{"formula": "BaScTe2F", "sg": "P4/mmm, No. 123", "xc": "TASK", "electron effective mass [m₀]": 0.35}
{"formula": "Xe", "sg": "P63/mmc, No. 194", "xc": "GLLB-SC", "electron effective mass [m₀]": 0.48}
{"formula": "POBr3", "sg": "Pmn21, No. 31", "xc": "r2SCAN+D3(BJ)", "electron effective mass [m₀]": 1.42}
{"formula": "C10H4Cl2N2S", "sg": "P-1, No. 2", "case": "at a pressure of 6 GPa", "xc": "HSE06+D3", "remark": "doubtful", "electron effective mass [m₀]": 1.32}